{"formula": "Ga0.0625In0.9375As/AlSb heterojunction, strained to InAs (110)", "xc": "HSE06 with spin–orbit coupling", "band offset CBM(second layer) − CBM(first layer) [eV]": 1.354, "band offset VBM(first layer) − VBM(second layer) [eV]": -0.253, "computed energy gap of the first layer [eV]": 0.260, "computed energy gap of the second layer [eV]": 1.362}
{"formula": "GaSb0.1875As0.8125/In0.125Al0.25Ga0.625As0.8125Sb0.1875 heterojunction, strained to AlP0.5625Sb0.4375 (001)", "xc": "HSE06 with spin–orbit coupling", "band offset CBM(second layer) − CBM(first layer) [eV]": 0.156, "band offset VBM(first layer) − VBM(second layer) [eV]": 0.111, "computed energy gap of the first layer [eV]": 0.865, "computed energy gap of the second layer [eV]": 1.131}